DFT results

Formula	Symmetry	Case	Theory	Result	measured
CaZrGeO<sub>5</sub>	P-1	-	r²SCAN+rVV10	ΔE<sub>f</sub> -3.03 eV/atom	-
ScAu<sub>2</sub>In	Fm-3m	-	r²SCAN+rVV10	shear modulus 29 GPa; Young's modulus E 80 GPa	-
Hf3ZnN	Cmcm	(010) surface	DFT (r2SCAN)	vacuum work function 4.55 eV	-
Ba<sub>2</sub>Ag<sub>2</sub>Te<sub>3</sub>	C2/m	-	r²SCAN+rVV10	crystal elongation from the Wulff construction 1.08; flatness of the Wulff construction 1.12; Wulff area ratio A<sub>hkl</sub>/A<sub>total</sub> for the dominant form 32 %; weighted surface energy γ̄ (Wulff shape) 0.44 J/m²; E<sub>form</sub> (5 nm NP) -1.107 eV/atom; Wulff shape sphericity Ψ 0.899	-
Ca<sub>2</sub>CrNbO<sub>6</sub>(001) surface	P2<sub>1</sub>/c	-	DFT (PBEsol)	surface energy γ 1.33 J/m²	-
Zr<sub>5</sub>N<sub>2</sub>	C2/c	-	DFT (r2SCAN)	bulk modulus K 153 GPa	-
CuAlTe<sub>2</sub>	I-42d	-	HISS	HISS-predicted energy gap 2.60 eV; calculated difference between the lowest direct and fundamental band gaps (E<sub>dir</sub> − E<sub>g</sub>) in HISS 0.02 eV	band gap = 2.06 eV (approximate)
Ta<sub>3</sub>Al<sub>3</sub>C	Fd-3m	-	DFT (r2SCAN)	bulk modulus K 204 GPa	-
ZrCd8Sn3Ge4P16	I-4	-	r²SCANh	net magnetic moment μ 0.00 Bohr magnetons per atom	-
NdRe2Si2B	P4/mmm	-	DFT (r2SCAN)	bulk modulus K 187 GPa	-
Nd<sub>5</sub>Ir<sub>2</sub>Pb	I4/mcm	-	DFT (r2SCAN)	ΔE<sub>f</sub> -0.71 eV/atom	-
L12 CrPd<sub>3</sub>(110) surface	-	-	DFT (r2SCAN)	surface energy γ 1.83 J/m²	-
Ba<sub>2</sub>Sc<sub>2</sub>O<sub>5</sub>	Pbam	-	an optimally tuned hybrid (PBE-based)	tuned amount of Fock exchange in the short range 24.8 %; quadratic spread of the Wannier function used to tune the functional 1.54 Å²	-
stannite Cu<sub>2</sub>CdSnS<sub>4</sub>	I-42m	-	an optimally tuned hybrid (PBE-based, with a spin-orbit correction)	calculated optimally tuned hybrid-functional separation between the lowest direct gap and the fundamental gap 0.00 eV	-
Ca<sub>2</sub>ZnAsN(012) surface	P2<sub>1</sub>/m	-	r²SCAN+rVV10	surface energy γ 0.88 J/m²	-
Zn<sub>2</sub>VO<sub>4</sub>	Imma	-	hybrid DFT (HSE06)	net magnetic moment μ 0.00 Bohr magnetons per atom	-